First-principles data

1. tetragonal scandium cobalt nickel germanide ScCoNiGe2 (No. 119): DFT (PBEsol) average DOS within approximately ±0.2 eV of the Fermi level 0.706 states/eV per atom, spin polarisation near the Fermi level 16.10 %, highest spin magnetic moment among all atomic sites 0.582 μ_B
2. NbSn2S6 (C2/m), +3% uniaxial strain along [001], other dimensions held: r²SCAN+rVV10 average DOS within approximately ±0.2 eV of the Fermi level 0.197 states/eV per atom
3. tetragonal calcium copper zinc selenide CaCuZn2Se4 (No. 121), -1.2% uniaxial deformation along [110]: DFT (PBEsol) (remark: doubtful: the average over energy may be far from the value at the Fermi level itself, and can even change the other way) average DOS within approximately ±0.2 eV of the Fermi level 0.922 states/eV per atom
4. monoclinic intermetallic Co2CuSn4 (No. 12): DFT-LDA average DOS within approximately ±0.2 eV of the Fermi level 0.717 states/eV per atom
5. orthorhombic intermetallic Ti5Mg3 (No. 65): r2SCAN meta-GGA average DOS within approximately ±0.2 eV of the Fermi level 1.363 states/eV per atom, VRH shear modulus G 35.72 GPa, polycrystalline Young's modulus (Hill) 93.45 GPa, polycrystalline Poisson's ratio ν (Hill average) 0.308, longitudinal acoustic velocity (polycrystalline average) 6.057 km/s, polycrystalline shear wave velocity 3.191 km/s
6. monoclinic intermetallic Ca4Ni4Al (No. 12): DFT-LDA (remark: doubtful) average DOS within approximately ±0.2 eV of the Fermi level 0.535 states/eV per atom
7. rhombohedral C3Hf2NV2 (No. 166): optB88-vdW average DOS within approximately ±0.2 eV of the Fermi level 0.339 states/eV per atom
8. YNiIn (C2/m): DFT-LDA average DOS within approximately ±0.2 eV of the Fermi level 0.641 states/eV per atom